First-principles data

amorphous indium gallium zinc oxide with an atomic ratio of In:Ga:Zn = 4:1:1, H atom (of a hydroxyl; nearest O at 0.971 and 2.30 Å; its O has Ga at 1.93 Å (which has 5 O), In at 2.25 Å (6 O)) at interstitial H (charge +1; as a hydroxyl; nearest metals Ga at 2.3 Å, Ga at 2.6 Å, In at 2.7 Å, Zn at 3.2 Å and In at 3.2 Å) by LAK on r²SCAN geometries (remark: such values missed their lab check, which had only other elements; a learned potential made the glass) → nuclear quadrupole coupling constant C_Q of ²H 0.283 MHz, asymmetry parameter of the nuclear quadrupole interaction 0.08
H at an interstitial site near the interface between the WS₂ monolayer and its amorphous HfO₂ overlayer, 0.4 Å into the monolayer WS2 from interface 2, bonded to 1 O at charge +1, bonded to 1 Hf at charge -1 by HSE06+D3(BJ) (remark: one site in one model; a metastable level; this method missed its lab check; includes rebonding) → vertical 0 → -1 transition level above the valence band maximum of monolayer WS₂ 1.97 eV, E(q = -1, geometry of q = 0) − E(q = -1, relaxed geometry) 0.79 eV, vertical -1 → 0 transition level above the valence band maximum of monolayer WS₂ 0.22 eV, E(q = 0, geometry of q = -1) − E(q = 0, relaxed geometry) 0.96 eV, ΔQ (0/-1) 5.4 amu^½ Å
amorphous indium gallium zinc oxide with an atomic ratio of In:Ga:Zn = 2:1:3, In atom (neighbours O at 2.03, 2.05, 2.07 and 2.12 Å; nearest metal In at 3.11 Å; 2.44 Å from the defect) at an O vacancy (charge +2; the missing O was bonded to 2 In and 1 Zn; nearest metals Zn at 2.1 Å, In at 2.4 Å, In at 2.8 Å, Zn at 3.1 Å and Zn at 3.1 Å) by HSE06 ΔSCF on r²SCAN geometries (remark: not checked against measurements; a learned potential made the glass; includes a lasting rearrangement of the glass; without the cell's charged background, about 0.2 eV higher per unit of positive charge) → ΔEB(In 3d) with respect to the pristine-film In average 0.46 eV
h-boron nitride (P6₃/mmc), boron vacancy defect (v_B), net spin 1 μB at charge -2 and 0 μB at charge -3, in a metastable form at charge -3 by DD-r²SCAN (remark: an unsure charge correction; such values missed their lab check) → structural relaxation energy of the q = -2 state from the atomic positions of the q = -3 state 0.65 eV, Huang–Rhys factor in charge state -2, starting from the geometry of charge state -3 16, 1D effective phonon energy ħΩ, charge -2, -2/-3 CCD 36 meV, structural relaxation energy of the q = -3 state from the atomic positions of the q = -2 state 0.56 eV, Huang–Rhys factor in charge state -3, starting from the geometry of charge state -2 14, 1D effective phonon energy ħΩ, charge -3, -2/-3 CCD 33 meV
clean m-HfO₂(001), surface O atom (bonded to 2 Hf; level with the adsorbate-free surface's top heavy atom) beside intact adsorbed SiMe2(NMe2)2, coverage 0.95 per nm² by PBEsol ΔSCF on r²SCAN+rVV10 geometries (remark: its lab check passed, but had no case like this; the surface is metastable, as it has a lower form; a bond of the surface opens) → O 1s binding energy (referenced to the vacuum level of the adsorbate-free surface, calibrated to one measured line) 535.13 eV, O 1s core-level shift with respect to the substrate line -1.06 eV
monoclinic zirconium oxide (P2₁/c), aluminum-gallium pair (Al_Zr–Ga_Zr), charge 0, atom: Al with 6 O at 1.85 to 2.16 Å, part of the defect by r²SCAN ΔSCF (remark: such values missed their lab check, which had only other elements) → Al 2p core-level binding energy shift relative to substitutional Al on the Zr site in charge state -1 -0.34 eV, initial-state Al 2p binding-energy shift with respect to the Al_Zr defect with charge -1 -0.38 eV, final-state contribution to the Al 2p core-level shift relative to Al on the Zr site in charge state -1 0.04 eV
bare (110)-oriented tungsten surface, adsorbed product of the step SiH2* → SiH* + H* (earlier: SiH4 dissociates at its bond to H, then the fragment gives H to the face), coverage 0.88 per nm² by r²SCAN on r²SCAN+rVV10 geometries (remark: the product may have lower forms) → electron work function (EWF) with adsorbate 4.86 eV
HfZrO₄ (hafnium zirconate) (Pc), vacancy-vacancy pair (v_O–v_O), on the O site with 2 Hf + 2 Zr neighbours at a mean 2.19 Å and the O site with 2 Hf + 2 Zr neighbours at a mean 2.19 Å, net spin 0 μB at charge 0 and 1 μB at charge -1, in a metastable form at charge 0 by r2SCAN (remark: one charge is never the lowest (negative U)) → ΔQ (0/-1) 1.89 amu^½ Å, maximum ionic displacement between the 0 and -1 charge states 0.10 Å
Ga₂O₃ in the amorphous state, reaction Ga-O + HBr → Ga-Br + H-O of one molecule with one Ga-O bond, at one 1.79 Å bond picked for a low transition state and for a low product, with the attacked Ga bonded to 4 O, and the leaving O to 2 Ga at an angle of 103° to the bond by r²SCAN on r²SCAN+rVV10 geometries (remark: the same calculation in r2SCAN+rVV10 missed its lab check on reaction energies; a learned potential made the glass; other bonds change too; the search is unsure in glasses with a metal; the molecule falls apart with no barrier; the attacked bond doesn't fully break) → reaction energy relative to the gas-phase molecule and the pristine glass (negative = exothermic) -1.22 eV
the reaction H2O* + O* → 2 OH* on Si-terminated Mo3Si(110) precovered with 11.8 O per nm², 1.35 nm² cell by optB88-vdW//rev-vdW-DF2 (remark: the same calculation in rev-vdW-DF2 missed its lab check on clean surfaces' barriers; the layer has a lower arrangement that the search missed; the surface itself rearranges; the layer rearranges into a higher form than its reference, and a lower one may exist; the top lies below the separated reactants or products) → transition-state destabilisation relative to the clean surface, both energies referenced to the gas (positive = less stable) -0.20 eV
the reaction SiH2I2* → SiHI2* + H* on Si-terminated TaSi2(10-12) precovered with 9.2 Cl per nm², 1.53 nm² cell by rev-vdW-DF2 (remark: this method missed its lab check on clean surfaces' barriers; the layer has a lower arrangement that the search missed; the surface itself rearranges; counts from the reactant's rearranged layer; the top may be too high, as its layer is in a higher form than the reactant's; may include a further rebuilding of the surface; the layer is metastable) → transition-state energy relative to the gas-phase reactant 1.61 eV
Mo(110) with no preadsorbed species, band of the symmetric C-H stretch of CH3 bonded to Si (one mode per cell) at the reacting site after the step SiMe3(NMe2) → SiMe3* + NMe2*, 1.1 nm² cell by r²SCAN+rVV10 (remark: such values missed their lab check in r2SCAN+rVV10; the product may have lower forms) → harmonic frequency ω 2988 cm⁻¹, Morse-estimated fundamental ν01 2859 cm⁻¹, harmonic frequency of the deuterated isotopologue (D replacing H) 2145 cm⁻¹
Si(110) covered with hydrogen except at the reacting site, band of the antisymmetric deformation of GeH3 bonded to Ge (mixed with the antisymmetric deformation of GeH3 bonded to Si; 2 modes per cell) at the reacting site after the step Ge2H6(g) → GeH3* + GeH3* (at two bonded surface atoms (bare Si and bare Ge)), 1.3 nm² cell by PBEsol (remark: not checked against measurements; the product may have lower forms; rough, from few k-points) → IR intensity per cell summed over both in-plane directions 200 km/mol
Σ7 (111) twist GB in fcc Cu containing Zn, substituting for Cu, 2.58 solute atoms per nm² by PBEsol + Landauer transport (remark: the same calculation in r2SCAN missed its lab check on pure metals' clean boundaries; the solute changed the boundary's structure; may not be converged) → ΔγGB (specific resistance change from the clean GB) -0.001 fΩ m², AR 0.105 fΩ m², average probability of electron reflection 10.5 %, Landauer conductance per unit area 0.9977 ×10¹⁵ S/m²
interstitial O atom close to the interface between SiO₂ and 4H-SiC(11̄00), 0.1 Å into the amorphous SiO2 from interface 2, bonded to 1 C + 2 Si at charge +2, bonded to 2 Si at charge -2 by r2SCAN (remark: one site in one model; its rebonding leaves an atom further out short of a bond; its depth differs with its charge; the same calculation in HSE06 missed its lab check) → effective Hubbard correlation energy U of the defect at charge 0 2.05 eV, effective Hubbard correlation energy U of the defect at charge -1 -1.06 eV
shorted FeCAP made of (001)-oriented Pca21 HfO₂ and V(110) electrodes, 8 cation planes thick, bcc V strained to fit the film, abrupt single-domain model, polarization counted from cubic fluorite by RPBE on r²SCAN+rVV10 geometries (remark: the same calculation in r2SCAN+rVV10 missed its lab check; includes any change in the interface's bonding) → switching-induced shift of the electron injection barrier (P away from minus toward the electrode) 0.25 eV
reaction Zr(CH3NCH2)* → Zr* + CH3NCH2* on Al-terminated D023-ZrAl3(110) by RPBE//rev-vdW-DF2 (remark: this method puts whole depositions too far uphill) → surface reaction energy ΔE, each adsorbate in its own cell 0.80 eV
ZnTe (zinc telluride), germanium incorporated on the tellurium sublattice (Ge_Te), charge -2, no free-carrier scattering, 1e20 defects/cm³ by r²SCAN + T-matrix and Boltzmann transport (remark: this method missed its lab check on dopants that give free carriers; the defect's scattering is probably a little low; the change in the bonds probably reaches beyond the atoms calculated) → relative reduction in κph (300 K) 17 %, Δ(1/κ) at 300 K 11 m K/kW
Si-doped layered hexagonal Zn₀.₆₇Mg₀.₃₃O with charge-compensating cation vacancies (Si on 4.17%, vacancies on 4.17% of cation sites), layers held flat, stress-free, one quasi-random Zn28Mg16Si2O48 cell by HSE06 on r²SCAN+rVV10 geometries (remark: not checked against measurements) → energy referenced to the wurtzite polymorph 50.5 meV per formula unit
amorphous In-Ga-Zn oxide (In:Ga:Zn = 1:3:2), H atom (of a hydroxyl; nearest O at 0.966 and 2.24 Å; its O has Ga at 2.00 Å (which has 5 O), In at 2.38 Å (6 O)) at interstitial H (charge -1; as a hydroxyl; nearest metals Ga at 2.4 Å, Ga at 2.7 Å, Ga at 2.7 Å, In at 2.7 Å and In at 2.8 Å) by r2SCAN (remark: such values missed their lab check, which had only other elements; a learned potential made the glass; metals trap two of the electrons, and in HSE06 such forms are almost never as stable as charge +1) → nuclear quadrupole coupling constant C_Q of ²H 0.298 MHz, asymmetry parameter of the nuclear quadrupole interaction 0.03
polar o-phase (Pca21) ZrO₂ (100) film with 6 layers of metal ions and vacuum on both sides, polar axis c, 1×2 cell, bare, doped with 2 Ga for Zr and 1 O vacancy per 51 Å² cell, dopants in the outermost cation layer by one-shot HSE06 on r²SCAN+rVV10 orbitals and geometries (remark: not checked against measurements; the doped film is only metastable; the k-mesh can miss a band edge) → IE (dopant-side face) 8.74 eV, ionization energy at the surface far from the dopants 8.35 eV, electron affinity χ on the dopant side 3.51 eV, electron affinity of the far surface 3.12 eV, calculated Eg (counting any surface states) 5.2 eV
gas-phase dissociation AcOtBu → OtBu + CH3CO, parent molecule: tert-butyl acetate by CCSD(T)//ωB97X-D3(BJ) (remark: not checked against measurements) → D_0 4.24 eV
Ga-Zn-O in the amorphous phase (Ga:Zn at. ratio 2:1), O atom (bonded to 2 Ga and 1 Zn; 2.50 Å from the defect) at interstitial H (charge -1; as H on metal; nearest metals Zn at 1.6 Å, Ga at 1.8 Å, Ga at 2.9 Å, Zn at 3.1 Å and Zn at 3.2 Å) by LAK on r²SCAN geometries (remark: such values missed their lab check; a learned potential made the glass; usually not the lowest form at this charge) → NQCC C_Q for ¹⁷O 5.38 MHz
interstitial hydrogen near the interfaces of a HfO₂/SiO₂ bilayer dielectric on Si(001), 2.8 Å into the amorphous SiO2 from interface 3, the second interface of SiO2 with HfO2, bonded to 1 O at charge +1, bonded to 1 Hf at charge -1 by TASK (remark: one site in one model; shallow levels aren't counted) → energetically favored charge state with EF at the VBM of silicon 1 e, stable charge q with the Fermi energy at the bottom of the Si conduction band -1 e